We ran r2SCAN on Al1 Ni3 Pt12 [P4/mmm, tetragonal] and found that its mean Bader charge on nickel atoms is 0.55 e, its mean Bader charge on platinum atoms is -0.32 e and its mean Bader charge on aluminum atoms is 2.22 e. When Hf3 Ni4 Sc1 [Pm, monoclinic] is calculated with r2SCAN, the mean Bader charge on scandium atoms is 1.53 e, the mean Bader charge on hafnium atoms is 1.43 e and the mean Bader charge on nickel atoms is -1.45 e. We ran r2SCAN on Y6AsP3S2 [C2/m] and found that its mean Bader charge on yttrium atoms is 1.82 e, its mean Bader charge on arsenic atoms is -1.88 e, its mean Bader charge on phosphorus atoms is -1.98 e and its mean Bader charge on sulfur atoms is -1.56 e. We ran r2SCAN+rVV10 on C14H15NO2 [Aea2, orthorhombic] and found that its mean Bader charge on carbon atoms is 0.17 e, its mean Bader charge on hydrogen atoms is 0.08 e, its mean Bader charge on oxygen atoms is -1.17 e and its mean Bader charge on nitrogen atoms is -1.31 e. When ordered Cs2AgSb0.5P0.5 [Amm2, orthorhombic] is calculated with r2SCAN+rVV10, the mean Bader charge on cesium atoms is 0.70 e, the mean Bader charge on silver atoms is -0.27 e, the mean Bader charge on antimony atoms is -1.06 e and the mean Bader charge on phosphorus atoms is -1.18 e. We ran r2SCAN on Ca2 Sn9 Sr1 [P4/mmm, tetragonal] and found that its mean Bader charge on strontium atoms is 1.28 e, its mean Bader charge on calcium atoms is 1.33 e and its mean Bader charge on tin atoms is -0.44 e. We ran r2SCAN+rVV10 on La3 N1 Rh1 Te1 [P21/m, monoclinic] and found that its mean Bader charge on lanthanum atoms is 1.56 e, its mean Bader charge on rhodium atoms is -1.66 e, its mean Bader charge on nitrogen atoms is -1.67 e and its mean Bader charge on tellurium atoms is -1.35 e. We ran r2SCAN on UPtGe [Pnma] and found that its mean Bader charge on uranium atoms is 1.62 e, its mean Bader charge on platinum atoms is -1.34 e and its mean Bader charge on germanium atoms is -0.28 e. We ran r2SCAN on Cu1 Ir1 Pt2 [Cmmm, orthorhombic] and found that its mean Bader charge on iridium atoms is 0.00 e, its mean Bader charge on platinum atoms is -0.22 e and its mean Bader charge on copper atoms is 0.45 e. We ran r2SCAN on Cr2 Ni1 Ru1 [I4/mmm, tetragonal] and found that its mean Bader charge on chromium atoms is 0.67 e, its mean Bader charge on nickel atoms is -0.49 e and its mean Bader charge on ruthenium atoms is -0.85 e. We ran r2SCAN on double perovskite Ba2InNbO6 and found that its mean Bader charge on barium atoms is 1.59 e, its mean Bader charge on indium atoms is 1.98 e, its mean Bader charge on niobium atoms is 2.85 e and its mean Bader charge on oxygen atoms is -1.34 e. When F7 Sr1 Zn2 [Cmmm, orthorhombic] is calculated with r2SCAN, the mean Bader charge on strontium atoms is 1.76 e, the mean Bader charge on zinc atoms is 1.64 e and the mean Bader charge on fluorine atoms is -0.72 e. When Au1 Ba1 Pt1 Sr1 [P3m1, trigonal] is calculated with r2SCAN, the mean Bader charge on barium atoms is 1.18 e, the mean Bader charge on strontium atoms is 1.32 e, the mean Bader charge on platinum atoms is -1.39 e and the mean Bader charge on gold atoms is -1.11 e. We ran r2SCAN+rVV10 on As3 K1 Sn3 [Pnma, orthorhombic] and found that its mean Bader charge on potassium atoms is 0.79 e, its mean Bader charge on tin atoms is 0.54 e and its mean Bader charge on arsenic atoms is -0.81 e. We ran r2SCAN on Ge5 La2 Ru3 [Ibam, orthorhombic] and found that its mean Bader charge on lanthanum atoms is 1.52 e, its mean Bader charge on ruthenium atoms is -0.64 e and its mean Bader charge on germanium atoms is -0.22 e. When Cu2 La4 Pd5 [P2/m, monoclinic] is calculated with r2SCAN, the mean Bader charge on lanthanum atoms is 1.50 e, the mean Bader charge on palladium atoms is -0.97 e and the mean Bader charge on copper atoms is -0.57 e.